formula, symmetry, system, theory, remark, result
amorphous phase of In-Ga-Zn-O with 1:1:2 cation stoichiometry, -, "In atom (bonded to 5 O; 3.20 Å from the defect) at interstitial H (charge -1; as a hydroxyl; nearest metals Zn at 2.5 Å, Zn at 2.6 Å, Ga at 2.7 Å, In at 2.9 Å and Zn at 3.0 Å)", DFT-r2SCAN, "such values missed their lab check, which had only other elements; a learned potential made the glass; metals trap two of the electrons, and in HSE06 such forms are almost never as stable as charge +1; includes a lasting rearrangement of the glass", ¹¹⁵In quadrupolar coupling constant C_Q 203 MHz; asymmetry parameter of the nuclear quadrupole interaction 0.26
ZrC, Fm-3m, "Y migration by the vacancy mechanism, on Zr's site, paired with a vacancy of Zr", PBEsol on r2SCAN geometries, the same calculation in r2SCAN missed its lab check; a lower path may be missing, Q at fixed vacancy concentration 4.31 eV
reaction HfCp2Cl2* → HfCp2Cl* + Cl* on Hf/N-terminated HfN(100), -, -, harmonic transition-state theory on optB88-vdW//rev-vdW-DF2, the same calculation in rev-vdW-DF2 missed its lab check on barriers; the saddle has no imaginary mode on a rigid slab, "decadic logarithm of the forward rate coefficient in s⁻¹ at 200 °C 6.2; decadic logarithm of the forward rate coefficient in s⁻¹ at 300 °C 7.3; decadic logarithm of the forward rate coefficient in s⁻¹ at 400 °C 8.0; log10 of the site-normalized backward rate constant in s⁻¹ at unit coverages, 300 °C -3.0; base-10 logarithm of the reactive sticking coefficient at 300 °C 0.0"
α-quartz SiO2, P3221, "Zr on Si's site next to interstitial Cu, charge 0, spin 1/2, about C1 symmetry, nucleus: O with 1 Si at 1.59 Å and 1 Zr at 1.99 Å, 2.69 Å from the atom with the most spin", DFT-HSE06, this charge is never the stable one, p-projected spin magnetization within the atom's PAW sphere 0.056 electrons